Calculated properties

Within DFT-r2SCAN, Ti2Cr2C3 (R-3m) (remark: doubtful: a missing or small moment may come from starting with too little spin, or none) is found to have a density of electronic states g(E) within roughly 0.2 eV on either side of the Fermi level of 0.750 states/eV per atom.

Within AM05, PdCoO2 delafossite is found to have a density of electronic states g(E) within roughly 0.2 eV on either side of the Fermi level of 0.256 states/eV per atom and an average v_F of 3.470 10⁵ m/s.

Within DFT (LDA), C10H8N2Te2 (P21/c) (remark: doubtful: it includes the strain energy of another functional's geometry) is found to have a formation enthalpy of 0.07 eV atom⁻¹.

Within SevenNet-l3i5 (machine-learned potential), Y2Ru2Ga3 (C2/m) is found to have a compression modulus of 100 GPa.

Sr2LaNbO6 (C2/m) was studied in DFT-r2SCAN, where its mean atomic volume equals 15.2 Å3/atom.

BeCu2GeS4 (I-4) ((001) biaxial strain, ε = -1.5%) was studied in GW (G₀W₀@r2SCAN), where its calculated direct band gap equals 2.193 eV and its median optical transition energy E_med equals 6.361 eV.

C8H26Al2N4 (P-1) (at 4.5 GPa) was studied in GW (G₀W₀@PBE), where its calculated E_g equals 5.92 eV.

Within DFT-PBEsol, Au2Ag3 (R-3m) is found to have a formation enthalpy of -0.04 eV atom⁻¹.

Within DFT-PBEsol, Nb4Mo8IrRh3 (Cm) (-1.5% biaxial strain in the (001) plane) is found to have a calculated E_g of 0.00 eV.

CrSCl (Pmmn) was studied in r2SCAN+rVV10, where its calculated E_g equals 0.92 eV.

Cu3TeS3F (R3m) was studied in DFT-r2SCAN, where its lowest zone-center optical phonon frequency (negative if imaginary) equals 39.45 cm-1.

La3RuGa (Fmmm) (under +4.5% shear between [001] and [100]) was studied in DFT-r2SCAN, where its density of electronic states g(E) within roughly 0.2 eV on either side of the Fermi level equals 0.663 states/eV per atom, its E_strain equals 1.932 meV/atom and its shear stress τ equals 0.518 GPa.

Within PET-MAD-S 1.6+D3(BJ) (machine-learned potential), InB3N4 (Imm2) is found to have a formation enthalpy of -0.20 eV atom⁻¹.

Within TPSS, α-cristobalite AlPO4 (remark: doubtful: it includes the strain energy of another functional's geometry) is found to have an energy per atom referenced to the P6422 structure of -7.48 meV/atom.

Within PET-MAD-S 1.6 (machine-learned potential), Sc4AgZn2Al (C2/m) (C2/m order) is found to have a polycrystalline shear wave velocity of 2.982 km s⁻¹ and an elastic Debye temperature θ_D of 368.4 K.

ZrIr2Au (P4/mmm) was studied in v2-sregTM, where its density of electronic states g(E) within roughly 0.2 eV on either side of the Fermi level equals 0.757 states/eV per atom and its average v_F equals 3.346 10⁵ m/s.